Computed values

Crystal & Symmetry & System & Theory & Remark & Result & lab value \\
\hline
TaVO5 & Pm & - & r²SCAN & - & lattice parameter a 3.790 angstrom; cell parameter along the b axis 3.630 angstrom; c-axis lattice parameter 6.449 angstrom; mass density 5.976 g/cm^3; average nearest-neighbor distance ⟨d_NN⟩ 1.810 angstrom; conventional unit cell angle β 102.4 deg & - \\
BaZn2PAs & P3m1 & - & GGA-PBEsol & without LO-TO splitting & highest Γ-point phonon frequency 255 cm-1 & - \\
L12 Pd3Fe & Pm-3m & - & LDA & - & density of states N(E) averaged over approximately E_F ± 0.2 eV 1.011 states/eV per atom; average Fermi velocity 2.782 10⁵ m/s; spin polarization around the Fermi energy -46.49 %; maximum site-projected spin moment 3.141 μB & ordered moment 2.73 μB (AuCu3 type, for Fe, literature value, atomic order possibly incomplete) \\
HfSSe & R3m & - & PBE+D3(BJ) & - & atomic volume 23 A^3/atom & - \\
AlSb & F-43m & -2.4% uniaxial strain along [110] & GGA-PBEsol & - & mass density 4.284 g/cm^3; average nearest-neighbor distance ⟨d_NN⟩ 2.648 angstrom; distance from aluminum to the closest atom in its first coordination shell 2.648 angstrom; first-shell Al bond distance (max.) 2.664 angstrom; avg. transverse strain ε_T 0.615 % & unstrained AlSb (F-43m): density 4.26 g/cm³ (300 K) \\
ordered CdS0.125Se0.875 & Pm & - & LDA & - & distance from cadmium to the closest atom in its first coordination shell 2.510 angstrom; first-shell Cd bond distance (max.) 2.619 angstrom & - \\
Ga5AlNAs5 & Pm & - & PET-OMat-S (machine-learned potential) & - & atomic volume 21 A^3/atom & - \\
zinc-blende BP & F-43m & ε_biax = +2.25% in the (001) plane & GGA-PBE & - & min. optical phonon freq. at Γ (imag. as negative) 769.1 cm-1; ⟨ε_∞⟩ 9.205 & unstrained BP (zincblende, F-43m): electronic permittivity 8.6 \\
ordered Ta0.5Nb0.5N & Imm2 & - & r²SCAN & - & atomic volume 11 A^3/atom & - \\
MnAs2O6 & P-31m & - & SevenNet-0 (machine-learned potential) & - & atomic volume 11 A^3/atom & - \\
SrPbNb2O6 & P4/mmm & ε_biax = +1% in the (001) plane & SevenNet-l3i5 (machine-learned potential) & - & atomic volume 14 A^3/atom & - \\
Be2C & Fm-3m & -1.5% uniaxial strain along [111] & PET-OMAD-S (machine-learned potential) & - & energy relative to the unstrained structure 2.126 meV per atom; uniaxial stress (tension positive) -6.910 GPa & - \\